GGA-PBE run on BSb, Al_B in a sheet, 1 of 16 replaced finished: lattice constant a = 3.730 Å, separation of the outermost nuclei along the surface normal = 2.318 Å, mean distance between the dopant and its 3 nearest neighbours = 2.596 Å, per-atom area change ΔA/A0 = -0.488 %
r²SCAN run on AlO6Pb2Ta [Pmm2, #25], F_O (site 4 of 5), with 8.33% fluorine finished: lattice constant a = 4.042 Å, b-axis length = 7.774 Å, unit-cell parameter c = 3.955 Å, mean distance between the dopant and its 2 nearest neighbours = 2.127 Å, change in cell volume per atom = 1.416 %
PBE+D3(BJ) run on Mo2NbS8W [Pmm2, #25] finished: lattice constant a = 3.191 Å, b-axis length = 11.93 Å, unit-cell parameter c = 5.532 Å
LDA run on cristobalite O2Si [P41212, #92] finished: lattice constant a = 4.955 Å, unit-cell parameter c = 6.882 Å, theoretical density = 2.362 g/cm³, average nearest-neighbor distance = 1.613 Å, minimum distance between any two atoms = 1.613 Å; vs expt.: a = 4.98, c = 6.95 Å (α-cristobalite), density 2.26 g/cm³ (cristobalite, X-ray density, phase in fly ash sintered at 1200 C, X-ray diffraction)